DFT results

Task: estimate the r²SCAN result for a-La<sub>36.8</sub>Al<sub>3.2</sub>O<sub>60</sub> (remark: a learned potential made the glass).
Answer: ε(0) 25.7

Q: What does r²SCAN give for amorphous Hf59La41 oxynitride with 45% N (remark: a learned potential made the glass)?
A: The ε(0) is 24.0.

Q: What does r²SCAN give for amorphous germanium-antimony-tellurium-sulfur (25 at.% Ge, 5 at.% Sb, 53 at.% Te and 17 at.% S) (remark: a learned potential made the glass)?
A: The ε(0) is 21.5.

Task: estimate the r²SCAN result for a-Si<sub>29.9</sub>Al<sub>4.1</sub>O<sub>66</sub> (remark: a learned potential made the glass).
Answer: ε(0) 4.01